Computed values

Crystal  Symmetry  System  Theory  Remark  Result
hydrolytic splitting of the silicon–oxygen bond of Si(CH₃)₃-OCH₂CH₃ with water as solvent  -  model with 3 extra explicit waters, reacting directly in pure water without forming an adduct  PBE0-D3(BJ)/SMD//B3LYP-D4  this method missed its lab check; the change with temperature is unreliable  log10 of the Eyring rate per bond in s⁻¹ (80 °C, in pure water) -9.8; log10 of the Eyring rate per bond in s⁻¹ (160 °C, in pure water) -7.2
bare copper(111)  -  inhibitor layer of trimethylamine (bound by NMe3 → C3H8N* + ½ H2), 1.48 nm² supercell  r2SCAN+rVV10  this method missed its lab check on layers' densities and losses; the full layer is unfavourable at 200 °C and 100 Pa; this layer may not form  saturation coverage (until sites run out or further molecules gain over 0.5 eV less than the first) 2.7 molecules per nm²
single water molecule incorporated molecularly or as two hydroxyl groups in amorphous indium gallium zinc oxide (In:Ga:Zn = 2:1:2)  -  at a site beside a void where it rests at charge 0 as two hydroxyls, with O bonded to Zn at 2.09 Å, In at 2.25 Å, In at 2.29 Å, and O bonded to Zn at 1.95 Å, In at 2.30 Å, Fermi level at the conduction band minimum, against water vapour  DFT (r2SCAN)  a learned potential made the glass; not checked against measurements, and a related check on crystals missed; without dispersion; one site in one model  formation energy (charge 0) -1.51 eV
breakdown of CHCHCHCCHCH already adsorbed on ruthenium (101̄1) into CHCHCCH* and C₂H₂*  -  -  rev-vdW-DF2  -  C-C distance in the transition state (breaking bond) 1.92 Å; magnitude of the transition state's imaginary frequency (rigid slab) 389 cm-1; net Bader charge on the adsorbate in the transition state -1.28 e; zero-point correction to the forward barrier -0.04 eV
beta-Ga2O3  C2/m  interstitial N, net spin 1 μB at charge 0 and 0 μB at charge -1, in a metastable form at charge -1  hybrid DFT (HSE06)  the host also self-traps holes; such barriers missed their lab check, and real ones can be far lower  classical capture barrier from the configuration-coordinate curves (hole capture at charge -1) 1.56 eV; Marcus capture barrier (hole capture at charge -1) 1.03 eV
wurtzite AlN co-doped with Zn (33.3% of cation sites) and Ta (16.7% of cation sites)  -  cell and ions relaxed to zero stress, one Al₂₄Zn₁₆Ta₈N₄₈ SQS cell, single ferroelectric domain  DFT (r2SCAN)  not checked against measurements; linear only in small strains  elastic constant C11 293 GPa; elastic constant C12 129 GPa; elastic constant C13 101 GPa; elastic constant C33 204 GPa; elastic constant C44 80 GPa
amorphous mixed oxide of indium, gallium and zinc in the atomic proportions 5:1:3  -  Zn atom (neighbours O at 1.92, 1.95 and 1.98 Å; H at 1.74 Å; nearest metal In at 3.21 Å; 1.74 Å from the defect) at an O vacancy holding two H (charge 0; as two H on metals; the missing O was bonded to 3 In and 1 Zn; nearest metals In at 2.0 Å, In at 2.5 Å, Zn at 2.5 Å, In at 2.7 Å and In at 2.8 Å)  r2SCAN ΔSCF  not checked against measurements; a learned potential made the glass; includes a lasting rearrangement of the glass  core-level Zn 2p binding-energy shift (relative to its element's mean in the defect-free film) -0.04 eV
Hf₀.₅Zr₀.₅O₂:Ge (Pca2₁, Ge on 6.25% of cation sites)  -  (111)-oriented film at -2% epitaxial strain, biaxial, one Hf₁₅Zr₁₅Ge₂O₆₄ special quasirandom structure, uniform switching through the t-phase  DFT (r2SCAN)  the same calculation in r2SCAN+rVV10 missed its lab check; the tetragonal structure is distorted; real films switch at far lower fields  intrinsic coercive field from the path's steepest slope (forward) 12.7 MV/cm; intrinsic coercive field from the path's steepest slope (backward) 8.4 MV/cm
gaseous SbI2⁺  -  singlet, cation of: antimony diiodide  ωB97X-D3(BJ)  -  harmonic wavenumber (mode 1 of 3 in ascending order) 76 cm-1; harmonic wavenumber (mode 2 of 3 in ascending order) 257 cm-1; harmonic wavenumber (mode 3 of 3 in ascending order) 264 cm-1
PH3 adsorbed on Al/Ir-terminated IrAl(110)  -  -  r2SCAN+rVV10//rev-vdW-DF2  the same calculation in rev-vdW-DF2 missed its lab check on binding energies  harmonic free energy of adsorption at 10 Pa (200 °C) -0.88 eV; harmonic free energy of adsorption at 10 Pa (300 °C) -0.65 eV; harmonic free energy of adsorption at 10 Pa (400 °C) -0.42 eV
polar orthorhombic (Pca21) HfO2 with Dy on 12.5% of the cation sites and compensating vacancies on 3.12% of the O sites  -  stress-free, one quasi-random Hf28Dy4O62 cell  r2SCAN+rVV10  not checked against measurements  lattice constant a 5.248 Å; lattice constant b 5.059 Å; lattice constant c 5.111 Å
amorphous mixed oxide of indium, gallium and zinc in the atomic proportions 10:1:1  -  O atom (bonded to 3 In; 3.88 Å from the defect) at interstitial H (charge +1; as a hydroxyl; nearest metals In at 2.5 Å, In at 2.6 Å, In at 2.6 Å, In at 2.9 Å and In at 3.1 Å)  LAK on r2SCAN geometries  such values missed their lab check; a learned potential made the glass  quadrupole coupling C_Q of ¹⁷O -4.17 MHz
non-crystalline Al₂O₃ carrying 7.2 OH per nm² of surface  -  C atom (bonded to 2 H, C and Al; C-C 1.54 Å, C-Al 2.02 Å) of intact adsorbed AlEt3, surface concentration Γ = 0.90 nm⁻²  r2SCAN on r2SCAN+rVV10 geometries  one small patch, and a learned potential made the glass; the surface is metastable, as it has a lower form  Bader charge of C (ground state) -0.52 e; Bader charge of C (with the core hole, counting its charge) -1.27 e; adsorbate's gain of Bader electrons with the core hole (which overstates the charge transfer) 0.10
BaTiO₃ perovskite  -  (110) thin film at a biaxial misfit strain of -2%, Amm2 symmetry, a ≤ b in pseudocubic notation  r2SCAN+rVV10  this method missed its lab check; the cell is polar, so this may be a frozen ferroelectric's response; r2SCAN+rVV10 missed a lab check of how strain shifts anatase's soft mode  soft-mode frequency along a 199 cm-1; soft-mode frequency along b 199 cm-1; soft-mode frequency along c 96 cm-1; soft-mode share of the ionic permittivity along a 0.11; soft-mode share of the ionic permittivity along b 0.11; soft-mode share of the ionic permittivity along c 0.99
amorphous MoO₃ surface bearing 4.1 OH groups per square nanometer, a model of the native oxide on Mo metal  -  acetic acid adsorbed, 10 Pa gas pressure, 1.46 nm² cell  transition-state theory on ωB97M-V//r2SCAN+rVV10  not checked against measurements; one patch of a glass that a learned potential made  log10 of the equilibrium fractional coverage by the intact molecule, ignoring reactions (250 °C) -4.4
monoclinic P21/c HfO₂ with 6.25% cation-site La doping and 1.56% of O sites vacant for charge compensation  -  in-plane lattice fixed to the polar phase's (001) plane at +1% biaxial strain, most stable orientation of this phase, one Hf₃₀La₂O₆₃ special quasirandom structure  DFT (r2SCAN)  not checked against measurements  mean static permittivity (at fixed strain) 19.3; static permittivity normal to the film (at fixed strain, with its long axis along the film's normal and its twofold axis in the film's plane) 16.4; mean optical permittivity 4.56; lowest principal static permittivity (at fixed strain) 16.0; middle principal static permittivity (at fixed strain) 20.7; highest principal static permittivity (at fixed strain) 21.1
gas-phase dissociative electron attachment e⁻ + SnMeF3 → SnF3 + CH3⁻  -  -  B2GP-PLYP-D3(BJ)//ωB97X-D3(BJ)  not checked against measurements  thermochemical threshold energy at 0 K 3.07 eV
CH₃C(C)C(CH₂)CH₂ on Al-terminated RuAl(100)  -  -  rev-vdW-DF2  -  shortest bond from adsorbate C to surface Al 1.97 Å; shortest bond from adsorbate C to surface Ru 2.04 Å; longest C-C bond length within the adsorbate 1.50 Å
alpha-Si3N4  P31c  interstitial P  DD-RSH-CAM  -  distance from the P atom to its nearest neighbour, N (charge +3) 1.80 Å; distance from the P atom to its nearest neighbour, N (charge +2) 1.77 Å; distance from the P atom to its nearest neighbour, N (charge +1) 1.84 Å; distance from the P atom to its nearest neighbour, N (charge 0) 1.84 Å; distance from the P atom to its nearest neighbour, N (charge -1) 1.88 Å; distance from the P atom to its nearest neighbour, Si (charge -3) 2.17 Å
free-standing (001) slab of polar orthorhombic (Pca21) ZrO₂ with 6 cation layers  -  polarization axis c, -3% applied biaxial strain, 1 OH⁻ bound to the positively poled surface and as many H⁺ to the negatively poled one per 25 Å² cell  r2SCAN+rVV10  not checked against measurements  mean cation Bader charge in cation layer 1 (counted from the polarization's positive face) 2.63 e; mean cation Bader charge in cation layer 2 (counted from the polarization's positive face) 2.67 e; mean cation Bader charge in cation layer 3 (counted from the polarization's positive face) 2.68 e; mean cation Bader charge in cation layer 4 (counted from the polarization's positive face) 2.67 e; mean cation Bader charge in cation layer 5 (counted from the polarization's positive face) 2.67 e; mean cation Bader charge in cation layer 6 (counted from the polarization's positive face) 2.63 e
copper ad-atom on a single freestanding sheet of 2H-phase WSe₂  -  -  r2SCAN+rVV10  not checked against measurements  formation energy when neutral (from fcc Cu) 2.81 eV
amorphous In-Ga-Zn oxide (In:Ga:Zn = 4:1:1)  -  In atom (bonded to 6 O; 3.98 Å from the defect) at an O vacancy holding one H (charge -1; as H on metal; the missing O was bonded to 2 In and 1 Ga; nearest metals In at 1.7 Å, In at 1.8 Å, In at 2.1 Å, In at 3.0 Å and In at 3.6 Å)  DFT (r2SCAN)  not checked against measurements; a learned potential made the glass; it may ionize in a larger cell; metals trap two of the electrons, and in HSE06 such forms are almost never as stable as charge +1; without the cell's charged background, about 0.2 eV higher per unit of positive charge; with the core hole its sign may differ  initial-state In 1s binding-energy shift (relative to its element's mean in the defect-free film) 0.02 eV; initial-state In 1s binding-energy shift (relative to the same atom without the defect) 0.21 eV
(111) face of bare silver  -  ordered monolayer of the carboxylic acid C13H26O2 (R-COOH → RCOO* + ½ H2, R = dodecyl), 5.56 molecules/nm², 2 per cell  rev-vdW-DF2  -  number of gauche bonds in the tails 0 per cell; mean number of bonds to the surface 2.5 per molecule; mean bond length from the molecule's O to the surface's Ag 2.32 Å
non-crystalline HfO₂ with 6.7 surface OH groups per square nanometer  -  HfCl4 adsorbed on a full inhibitor layer of ethanol (bound by EtOH + OH* → C2H5O* + H2O; 5.9 per nm²), 1.19 nm² supercell  ωB97M-V//r2SCAN+rVV10  not checked against measurements; one patch of a glass that a learned potential made  molecular adsorption energy (negative if bound) -0.64 eV
aqueous conversion of [Ba(HPO4)(H2O)8] (capped square antiprismatic, singlet, ligand bound by 1 phosphoryl O, protonated at phosphoryl O) to [Ba(HPO4)(H2O)7] (dodecahedral, singlet, ligand bound by 1 phosphoryl O, protonated at phosphoryl O)  -  balanced by liquid water; ligand, in any protonation state: phosphate  r2SCAN-D4/SMD//B3LYP-D4 with no outer waters  not checked against measurements  standard Gibbs energy change at 25 °C -7.9 kJ/mol
initially adsorbate-free TiN(100) slab with O added at an areal density of 2.8 nm⁻²  -  recoil ejection of TiO from the surface, TiO launched as a whole with 7.482 eV along the outward normal, its Ti having 5 bonds to surface N and lying 1.65 Å below the outermost atom, 0.71 nm² surface cell, T = 0 K, single trajectory  r2SCAN molecular dynamics  -  kinetic energy of the TiO along the normal (at 12.71 fs) 6.30 eV; kinetic energy of the TiO along the normal (at 23.52 fs) 4.52 eV; kinetic energy of the TiO along the normal (at 39.5 fs) 2.59 eV; kinetic energy of the TiO along the normal (at 59.15 fs) 1.34 eV; kinetic energy of the TiO along the normal (at 90.02 fs) 0.63 eV; kinetic energy of the TiO along the normal (at 132.13 fs) 0.32 eV
gaseous NEt  -  name: ethylnitrene  CCSD(T)//ωB97X-D3(BJ)  not checked against measurements  vertical ionization energy 10.61 eV; adiabatic ionization energy (the cation is rearranged) 6.95 eV
wurtzite beryllia  -  Si_Be, q = +2, defect density 1×10²⁰ cm⁻³, without phonon-carrier scattering  HSE06 (partly with r2SCAN force constants) + T-matrix and Boltzmann transport  the same calculation in r2SCAN missed its lab check on dopants that give free carriers; the defect's scattering is probably a little low  mean phonon-defect scattering rate (3 THz) 0.41 ns⁻¹; mean phonon-defect scattering rate (4 THz) 1.6 ns⁻¹; mean phonon-defect scattering rate (6 THz) 13 ns⁻¹; mean phonon-defect scattering rate (8 THz) 70 ns⁻¹; mean phonon-defect scattering rate (12 THz) 85 ns⁻¹; mean phonon-defect scattering rate (16 THz) 180 ns⁻¹
Si₄O₅N₂ with an amorphous structure  -  reaction Si-N + NH3 → Si-NH2 + H-N of one molecule with one Si-N bond, at one 1.84 Å bond picked for a low transition state and for a low product, with the attacked Si bonded to 3 O and 1 N, and the leaving N to 3 Si at angles of 110° and 142° to the bond  PBE0-D3(BJ) on r2SCAN+rVV10 geometries  the same calculation in r2SCAN+rVV10 missed its lab check on reaction energies; a learned potential made the glass; the molecule falls apart with no barrier  reaction energy (from the free gas and the empty glass, negative if favourable) -2.00 eV
neon–iridium neutral-atom pair in isolation  -  lowest-energy state found, with respect to the isolated atoms  scalar-relativistic r2SCAN  not checked against measurements; lacks spin-orbit coupling, which matters here  interaction energy (1.5 Å apart) 8.089 eV; interaction energy (1.6 Å apart) 5.134 eV; interaction energy (1.8 Å apart) 2.411 eV; interaction energy (2 Å apart) 1.079 eV; interaction energy (2.2 Å apart) 0.467 eV; interaction energy (2.4 Å apart) 0.202 eV
monoclinic HfO2(010) between Pt(111) electrodes  -  model's only Hf atom bonded to five O and two Pt in the monoclinic HfO2(010) in a stack  PBEsol on r2SCAN geometries  atoms' shifts narrowly missed their lab check; one small model of the interface; the shift's zero is unsure by a few tenths of an eV; the frozen core made Hf's shifts 21% too large in test molecules  initial-state Hf 4f binding-energy shift (relative to the mean line 3 to 5.5 Å from the metal in the monoclinic HfO2(010)) 0.46 eV
gallium(III) nitride  P6₃mc, no. 186  germanium on the gallium sublattice at a threading edge dislocation with b = 1/3⟨11-20⟩, Burgers vector 1/3⟨11-20⟩, line along [0001], glide plane (1-100), core structure: 5/7 ring, one defect per 10.4 Å of line  HSE06 on r2SCAN geometries  the same calculation in r2SCAN missed its lab check in Si  binding energy to the dislocation (positive if they attract, Fermi level 1.6 eV above the valence band) 0.83 eV; binding energy to the dislocation (positive if they attract, Fermi level 2.8 eV above the valence band) 2.17 eV